DFT results

formula  symmetry  case  method  remark  result
indium gallium oxide (amorphous, 1 In per 5 Ga)  -  In atom (bonded to 6 O at 2.12 to 2.40 Å), pristine structure from quench run 2  r2SCAN with semicore states  such values missed their lab check, which had only other elements; a learned potential made the glass  indium-115 quadrupolar coupling C_Q 163 MHz
gaseous cyclohexanone  -  -  binary-encounter-Bethe (BEB) theory on Hartree-Fock orbitals with an ωB97M-V threshold  not checked against measurements  kiz (Maxwellian, Te = 2 eV) 2.3e-16 m³/s; kiz (Maxwellian, Te = 3 eV) 2e-15 m³/s; kiz (Maxwellian, Te = 5 eV) 1.5e-14 m³/s; kiz (Maxwellian, Te = 10 eV) 8.9e-14 m³/s
decomposition of Al(N(CH₃)₂)2I* to Al(N(CH₃)₂)I* and N(CH₃)₂* on the Al/Sc-terminated (111) surface of Al₃Sc  -  -  RPBE//rev-vdW-DF2  this method puts whole depositions too far uphill  energy of reaction with all species adsorbed separately -0.06 eV
perovskite SrTiO3  -  (001) film at +1% biaxial strain, space group Ima2, pseudocubic axes a ≤ b  r2SCAN+rVV10  not checked against measurements  a-axis length 3.936 Å; cell length b 3.936 Å; unit-cell dimension c 3.868 Å; V per formula unit 59.93 Å3; ⟨B–X–B⟩ angle (B = octahedral cation, X = bridging anion) 171.4 deg
*Ta(CH₃)₃Cl₂ + *AlI₃ → *Ta(CH₃)₃Cl + *AlClI₃ on Al-terminated Al₃Ta(110)  -  -  optB88-vdW//rev-vdW-DF2  the same calculation in rev-vdW-DF2 missed its lab check; an adsorbed state has a lower form, perhaps behind a barrier; no saddle was found on the path; further bonds break past the saddle  maximum energy along the proposed reaction path, relative to the separately adsorbed reactants 0.63 eV
a-SiO₂ with 4.1 Si-CH₃ groups/nm²  -  etch step (*O)3Si(CH3) + H2O(g) → (*O)2Si(CH3)(OH) + *OH (H2O breaking the Si-O back bond), at the silicon atom originally bound to oxygen at 1.61, 1.64 and 1.66 Å and to carbon at 1.84 Å, with the 1.66 Å bond being cleaved, 1.45 nm² slab model  r2SCAN+rVV10  this method missed its lab check on barriers; may include the release of crowding strain; one patch of a glass that a learned potential made; one site of one small amorphous model  forward barrier from the adsorbed state 1.55 eV; transition-state energy relative to the separated reactants 1.14 eV; reverse barrier 2.25 eV
amorphous multicomponent oxide with In, Ga and Zn cations in a mole ratio of 3:1:2  -  Zn atom (neighbours O at 1.92, 1.98 and 2.03 Å; H at 1.71 Å; nearest metal In at 2.88 Å; 1.71 Å from the defect) at an O vacancy holding one H (charge +1; as H on metal; the missing O was bonded to 2 In, 1 Ga and 1 Zn; nearest metals Zn at 2.0 Å, In at 2.1 Å, Ga at 2.3 Å, In at 2.5 Å and Zn at 3.2 Å)  HSE06 ΔSCF on r2SCAN geometries  not checked against measurements; a learned potential made the glass; without the cell's charged background, about 0.2 eV higher per unit of positive charge  XPS chemical shift ΔEb of the Zn 2p level relative to its mean in the defect-free film 0.54 eV
clean (0001) surface of ruthenium  -  one impact of a neutral 15 eV Ar atom, normal impact on a slab at 0 K, aimed 0.1 Å away from the topmost Ru, with a top Ru atom 0.10 Å off the incident axis and another Ru, 2.0 Å deep, 1.48 Å off it, signed depth from the topmost host atom, negative outward  r2SCAN molecular dynamics  one trajectory, not a mean  ΔPE at 68.9 fs 5.56 eV; ΔPE at 82.5 fs 5.90 eV; ΔPE at 125.5 fs 7.01 eV
amorphous Si₃N₄ with 4.3 NH₂ and 4.3 NH per 100 Å² of surface  -  reaction [C2H3O2]* + Mo(C6H6)2 → [C2H3O2]Mo(C6H6)* + C6H6 at a full inhibitor layer of acetic acid (bound by AcOH + NH2* → C2H3O2* + NH3; 4.3 per nm²), surface cell area 1.16 nm², p = 10 Pa  transition-state theory on r2SCAN+rVV10  not checked against measurements; a structure isn't fully relaxed; from a constrained structure, not a true saddle; its edge-sharing tetrahedra may be unusually reactive; one patch of a glass that a learned potential made; the product can fall back, so it assumes a further step that takes 1 s; the slab has a lower form; the true top may be higher; with estimated vibrations  log₁₀ of the net reaction rate per surface site (s⁻¹) at 150 °C, side reactions ignored -12.1; log₁₀ of the net reaction rate per surface site (s⁻¹) at 250 °C, side reactions ignored -10.3; log₁₀ of the net reaction rate per surface site (s⁻¹) at 350 °C, side reactions ignored -8.2
RhBi2  P21/c  r2SCAN structure, axes b < a < c  r2SCAN + Boltzmann transport with a constant relaxation time  this method missed its lab check on Hall coefficients for a constant mean free path; so anisotropic that a polycrystal's value can lie far from the mean  ordinary RH at 295 K (low-field limit, directional average, negative if electron-like) -0.609 ×10⁻¹⁰ m³/C
5-layer stack of MoS2 in AbA CaC BcB CaC AcA stacking  -  site order: bottom to top, uppercase = anion  rev-vdW-DF2 with spin-orbit coupling  not checked against measurements  valence band maximum at the Γ point with respect to the top-surface vacuum level -5.540 eV; layer-projected weight of the valence band maximum (VBM) on layer 1 from the bottom 11 %; layer-projected weight of the valence band maximum (VBM) on layer 2 from the bottom 34 %; layer-projected weight of the valence band maximum (VBM) on layer 3 from the bottom 31 %; layer-projected weight of the valence band maximum (VBM) on layer 4 from the bottom 20 %; layer-projected weight of the valence band maximum (VBM) on layer 5 from the bottom 4 %
AlN in the flat-layer P6_3/mmc-type hexagonal structure (planarity imposed), with Ca on 8.33% and Si on 8.33% of cation sites  -  epitaxially strained to the (0001) plane of the wurtzite phase at 0% biaxial strain, single Al₄₀Ca₄Si₄N₄₈ SQS  PBEsol  the same calculation in HSE06 missed its lab check  calculated band gap Eg (counting any defect levels) 2.9 eV